rev-vdW-DF2 gives the reaction NbH3Cp2* → NbH2Cp2* + H* on Si-terminated NbSi2(10-12) precovered with 4.9 I per nm² (2.05 nm² cell) (remark: this method missed its lab check on clean surfaces' barriers; the surface itself rearranges; the barrier may be far too high, as the path may not begin at the reactant's lowest pose; the layer rearranges into a higher form than its reference, and a lower one may exist) an activation barrier from the adsorbed reactant of 1.87 eV.

HSE06-D3(BJ)//r²SCAN+rVV10 predicts that a neutral Si atom on Ga's site in clean GaN(10-10) with its in-plane lattice constants changed by −3.0% (1.24 nm² cell) (remark: r2SCAN+rVV10 missed its lab check; includes a rearrangement of the surface; the reference has a trapped carrier, so it depends on that one's depth) has a segregation energy from the sixth atomic layer to the top atomic layer (negative if favourable) of -0.23 eV, a segregation energy from the sixth atomic layer to the second atomic layer (negative if favourable) of -1.34 eV, a segregation energy from the sixth atomic layer to the third atomic layer (negative if favourable) of -0.32 eV and a segregation energy from the sixth atomic layer to the fourth atomic layer (negative if favourable) of -0.39 eV.